Simulation summary

crystal & symmetry & theory & result \\
\hline
orthorhombic Cl$_{8}$IrK$_{3}$Sn & Pmn2$_{1}$, No. 31 & r2SCAN+rVV10 & occupation n_3p per K atom 6.0; mean energy of the filled potassium 3p states measured from the valence band edge -12.59 eV; occupation n_5s per Sn atom 1.4; mean energy of the filled tin 5s states measured from the valence band edge -7.22 eV; occupation n_5p per Sn atom 1.7; occupation n_5d per Ir atom 7.6 \\
Ra2US6 & P42/nmc & r2SCAN+rVV10 & occupation n_6d per U atom 2.5; occupation n_5f per U atom 2.9; mean energy of the filled uranium 5f states measured from the valence band edge -0.93 eV; occupation n_3p per S atom 4.7; mean energy of the filled sulfur 3p states measured from the valence band edge -3.26 eV \\
cubic CuRhRuTa & F-43m, No. 216 & r2SCAN & occupation n_5d per Ta atom 3.7; Ta 5d-band center vs. E$_{F}$ (occupied states) -3.04 eV; occupation n_4d per Ru atom 7.4; Ru 4d-band center vs. E$_{F}$ (occupied states) -2.27 eV; occupation n_4d per Rh atom 8.3; Rh 4d-band center vs. E$_{F}$ (occupied states) -2.92 eV \\
tetragonal Al$_{4}$PdSi & I4$_{1}$/amd, No. 141 & r2SCAN & occupation n_4d per Pd atom 9.3; Pd 4d-band center vs. E$_{F}$ (occupied states) -4.88 eV; occupation n_3p per Al atom 2.0; Al 3p-band center vs. E$_{F}$ (occupied states) -4.22 eV; occupation n_3p per Si atom 3.2; Si 3p-band center vs. E$_{F}$ (occupied states) -4.30 eV \\
C15H15NO4S & P-1 & r2SCAN+rVV10 & occupation n_2p per C atom 2.8; mean energy of the filled carbon 2p states measured from the valence band edge -4.74 eV; occupation n_1s per H atom 0.7; mean energy of the filled hydrogen 1s states measured from the valence band edge -5.52 eV; occupation n_2p per O atom 4.6; mean energy of the filled oxygen 2p states measured from the valence band edge -3.90 eV \\
tetragonal La$_{2}$Pd$_{3}$Sb$_{4}$Zn & P-4m2, No. 115 & r2SCAN & occupation n_3d per Zn atom 10; Zn 3d-band center vs. E$_{F}$ (occupied states) -8.15 eV; occupation n_5s per Sb atom 1.6; Sb 5s-band center vs. E$_{F}$ (occupied states) -10.06 eV; occupation n_5p per Sb atom 3.6; Sb 5p-band center vs. E$_{F}$ (occupied states) -3.75 eV \\
tetragonal Ni$_{2}$RhZr$_{5}$ & I4/mcm, No. 140 & r2SCAN & occupation n_4d per Zr atom 3.1; Zr 4d-band center vs. E$_{F}$ (occupied states) -1.94 eV; occupation n_3d per Ni atom 8.8; Ni 3d-band center vs. E$_{F}$ (occupied states) -2.35 eV; occupation n_4d per Rh atom 8.2; Rh 4d-band center vs. E$_{F}$ (occupied states) -3.28 eV \\
rhombohedral AmCu$_{3}$Te$_{3}$ & R-3, No. 148 & r2SCAN & occupation n_3d per Cu atom 9.8; Cu 3d-band center vs. E$_{F}$ (occupied states) -2.43 eV; occupation n_6d per Am atom 2.1; occupation n_5f per Am atom 6.7; Am 5f-band center vs. E$_{F}$ (occupied states) -0.58 eV; occupation n_5s per Te atom 1.7 \\
rhombohedral Ce$_{3}$NpS$_{8}$Tl$_{3}$ & R-3m, No. 166 & r2SCAN+rVV10 & occupation n_6s per Tl atom 1.9; mean energy of the filled thallium 6s states measured from the valence band edge -5.15 eV; occupation n_6p per Tl atom 0.9; occupation n_5d per Ce atom 1.7; occupation n_4f per Ce atom 1.2; mean energy of the filled cerium 4f states measured from the valence band edge -0.34 eV \\
tetragonal NiP$_{2}$Sc & P4/nmm, No. 129 & r2SCAN & occupation n_3d per Sc atom 2.0; Sc 3d-band center vs. E$_{F}$ (occupied states) -2.82 eV; occupation n_3d per Ni atom 8.9; Ni 3d-band center vs. E$_{F}$ (occupied states) -2.62 eV; occupation n_3p per P atom 3.7; P 3p-band center vs. E$_{F}$ (occupied states) -4.29 eV \\
orthorhombic K$_{2}$O$_{12}$Te$_{3}$Th & Pnma, No. 62 & r2SCAN & occupation n_3p per K atom 6.0; mean energy of the filled potassium 3p states measured from the valence band edge -10.77 eV; occupation n_6d per Th atom 1.3; mean energy of the filled thorium 6d states measured from the valence band edge -2.75 eV; occupation n_5f per Th atom 0.6; mean energy of the filled thorium 5f states measured from the valence band edge -1.37 eV \\
triclinic F$_{8}$Sr$_{2}$Y & P-1, No. 2 & r2SCAN & occupation n_4d per Y atom 0.9; mean energy of the filled yttrium 4d states measured from the valence band edge -2.44 eV; occupation n_2p per F atom 5.6; mean energy of the filled fluorine 2p states measured from the valence band edge -1.66 eV \\
Y2Ga3Sn & Pmm2 & r2SCAN & occupation n_5s per Sn atom 1.1; Sn 5s-band center vs. E$_{F}$ (occupied states) -8.66 eV; occupation n_5p per Sn atom 2.8; Sn 5p-band center vs. E$_{F}$ (occupied states) -3.44 eV \\
C15 CeNi$_{2}$ & - & r2SCAN & occupation n_5d per Ce atom 2.7; Ce 5d-band center vs. E$_{F}$ (occupied states) -2.86 eV; occupation n_4f per Ce atom 1.1; Ce 4f-band center vs. E$_{F}$ (occupied states) -1.07 eV; occupation n_3d per Ni atom 8.8; Ni 3d-band center vs. E$_{F}$ (occupied states) -2.24 eV \\
monoclinic AsP$_{3}$ & Pm, No. 6 & r2SCAN+rVV10 & occupation n_4s per As atom 1.7; mean energy of the filled arsenic 4s states measured from the valence band edge -10.71 eV; occupation n_4p per As atom 3.2; mean energy of the filled arsenic 4p states measured from the valence band edge -4.09 eV; occupation n_3p per P atom 3.3; mean energy of the filled phosphorus 3p states measured from the valence band edge -4.15 eV \\
monoclinic Au$_{4}$La$_{3}$Pd$_{2}$ & C2/m, No. 12 & r2SCAN & occupation n_5d per Au atom 9.6; Au 5d-band center vs. E$_{F}$ (occupied states) -4.77 eV \\